Calculated properties

Calculations on the (100) surface of MgScSe2I (I-4m2) (8.5 Å film) with GGA-PBEsol yield an average nearest-neighbor distance of 2.635 angstrom, a distance between the top and bottom atomic planes of the slab of 6.874 angstrom and a shortest interatomic distance of 2.447 angstrom.
With GGA-PBE, we obtain for a C_{N} center in sinoite (disilicon dinitride oxide) (1 in 12) a lattice constant a of 8.978 angstrom, a b-axis lattice constant of 5.580 angstrom, a lattice parameter c of 4.935 angstrom, an average distance from the dopant site to its 3 nearest neighbors of 1.820 angstrom and a relative change in volume per atom of 1.437 %.
Calculations on a (11-20)-oriented trigonal Na3Li3Sb2 surface (P3m1) (7.6 Å film) with GGA-PBE yield a calculated direct band gap of 0.664 eV.
Calculations on Ga substituting for Sn in SnSi3CGe3 (Pmm2) (1 in 4) with LDA yield a density of states within about 0.4 eV of the Fermi energy of 0.151 states/eV per atom.
With MACE-MPA-0 (machine-learned potential), we obtain for trigonal MgHgZn2O4 (P3m1) an E_form of -1.52 eV atom⁻¹.
Calculations on a (010)-oriented surface of orthorhombic HfZrO4 (HZO) (Pmmn) (8.9 Å film) with MACE-MPA-0 (machine-learned potential) yield an E_surf of 1.34 J/m².
With PET-OMat-S (machine-learned potential), we obtain for a neutral Ge-on-Si antisite (site 2 of 4) in GeSi4C4Sn (P3m1) (30-atom cell, from the pure elements) an E_form of 0.96 eV.
With WC, we obtain for a neutral Vac_{Ni} center in rhombohedral NiPtF6 (R-3) (32-atom cell) a total spin magnetic moment of the cell of 7.999 μB and a largest single-site spin moment (m_max) of 1.644 μB.